{"compound": "Ca4Co3NiO4", "space_group": "Fmmm", "method": "HSE06", "remark": "doubtful: the run may have ended in a false, metastable or unconverged electronic or spin state", "calculated Eg [eV]": 0.00}
{"compound": "(110)-oriented Cl6Cs2KRh surface", "space_group": "Fm-3m", "system": "14.9 Å thick", "method": "HISS+SOC", "calculated Eg [eV]": 3.94}
{"compound": "CuIn2Ni2", "system": "(11-20) film, approximately 8 Å thick, indexed in the ordered unit cell, with Ag on the outermost In sites", "method": "HSE06", "calculated Eg [eV]": 0.00}
{"compound": "Ba2Bi2GaIn", "space_group": "Pm", "method": "r2SCAN", "calculated Eg [eV]": 0.41}